r²SCAN predicts that Al4MgSc [#216] has a volume-specific absorption cross-section σ_abs/V of a small sphere in H₂O (400–700 nm) of 11 μm²/μm³ and a volume-specific absorption cross-section σ_abs/V of a small sphere in H₂O (700–1350 nm) of 4.1 μm²/μm³.
r²SCAN gives BiAuAgPd [#216] a lightness (L*) of 84, a CIELAB a* (+ red, − green) of -1, a colour coordinate b* of 6 and a CIELAB chroma C* of 6.
r2SCAN+rVV10 gives C12H22ClNO4 [P21] a C11 of 26.2 GPa, a C12 of 13.3 GPa, a C13 of 10.8 GPa, a C22 of 20.2 GPa, a C23 of 11.0 GPa and a C33 of 19.7 GPa.
r2SCAN+U gives CaMnP4O12 [C2/c] a number of electrons in occupied 3d states per Mn atom of 5.1, a DOS-weighted average of E − E_VBM over occupied Mn 3d states of -1.64 eV, a number of electrons in occupied 3p states per P atom of 1.1, a DOS-weighted average of E − E_VBM over occupied P 3p states of -6.66 eV, a number of electrons in occupied 2p states per O atom of 5.0 and a DOS-weighted average of E − E_VBM over occupied O 2p states of -4.03 eV.
r2SCAN+rVV10 gives PbTl3Rb3Cl8 [#166] a m_e* (∥ ab) of 0.47 m_e and an electron effective mass along [001] of 1.1 m_e.
r²SCAN predicts that TiZnY2O6 [#14] has an average Bader volume per Y atom of 12.1 Å^3, an average Bader volume per Zn atom of 8.5 Å^3, an average Bader volume per Ti atom of 6.7 Å^3 and an average Bader volume per O atom of 12.4 Å^3.
r²SCAN predicts that DyAsO [Imm2] has a first-neighbor distance r(Dy–O) of 2.25 Å and a d_NN(As–As) of 2.57 Å.
r²SCAN predicts that Pd4CuAl [C2/m] has an average Bader volume per Pd atom of 17.0 Å^3, an average Bader volume per Cu atom of 10.8 Å^3 and an average Bader volume per Al atom of 5.4 Å^3.
r2SCAN with spin–orbit coupling predicts that InLiNaF5 [#15] has a spin splitting of the valence band of 0.00 meV, a linear-in-k valence-band spin-splitting parameter of 0.00 eV Å, a spin splitting of the conduction band of 0.00 meV and a CB spin-splitting coefficient α of 0.00 eV Å.
HSE06 gives Sr2InAlS5 [Cmc21] a calculated smallest direct gap of 3.02 eV and a calculated SOC-corrected band gap of 3.01 eV.
r²SCAN gives Nb3FeB7 [Cmcm] an Im ε_inter at ħω = 3 eV of 13 and an Im ε_inter at ħω = 5 eV of 11.
r²SCAN gives PuTlSbO6 [#8] an electron effective mass at 8° from the c axis of 5.4 m_e, an electron effective mass m_e* along the b direction of 23 m_e and an effective mass of electrons at an angle of 8° to the normal of the (100) plane of 26 m_e.